1. Im3̄m Nb(110)/C2/c Ta₂O₅(110) interface, lattice match 3: r²SCAN+rVV10 (remark: this method failed a lab check: work of separation) work of separation 1.93 J m-2
2. R3̄m CdCN₂(011̄2)/Pm3̄m RbHgF₃(110) interface: r²SCAN+rVV10 work of separation 0.841 J m-2, shortest film–substrate distance 2.09 Å, potential step due to the interface dipole -0.242 eV
3. Fm3̄m Al(100)/I4̄ Ni₃P(110) interface: r²SCAN+rVV10 work of separation 2.84 J m-2, shortest film–substrate distance 2.30 Å, Φ(Al) − Φ(Ni₃P) -0.482 eV
4. Pmmn Ag₃Sn(100)/P3̄m1 Pr₂O₂Se(011̄1) interface: r²SCAN+rVV10 (remark: this method failed a lab check: work of separation) work of separation 0.725 J m-2